Within rev-vdW-DF2, the band of the O-H stretch of weakly hydrogen-bonded OH bonded to Si (one mode per cell) at the reacting site after the step O-H* + Ir(MeCp)(chd) → O-Ir(chd)* + MeCpH (chd = 1,3-cyclohexadiene) on low-cristobalite SiO2(101) (single-silanol coverage: 4.9 nm⁻²) (simulation cell of 1.6 nm²) (remark: not checked against measurements; the product may have lower forms) is found to have an infrared intensity per cell for polarization perpendicular to the surface of 2.0 km/mol.